In3Si3PTe8 (#1), dopants close together | rVV10 | binding energy Eb of the defect pair (negative for attraction) 0.070 eV
In6HgTe4(110) surface (#2), film thickness 8.1 Å | r2SCAN meta-GGA | conduction band minimum below the vacuum level 3.99 eV